compound, space group, system, theory, remark, result
Ni2Ge3O8 (110) surface, C2/m, 14.6 Å film, DFT-r2SCAN, -, specific surface energy 1.38 J/m2
Zr2Ir3PtSi4, C222, "Hf_Zr, 1 in 6", DFT-HSE06, -, DOS within ~0.4 eV of E_F 0.268 states/eV per atom
Ag8Ge (100) surface, I4/mmm, 4.3 Å film, DFT-HSE06, doubtful, DOS within ~0.2 eV of E_F 0.304 states/eV per atom
ordered Ta0.5Nb0.5Ir2, P1, -, DFT-PBEsol, -, volume per atom 15.1 Å3/atom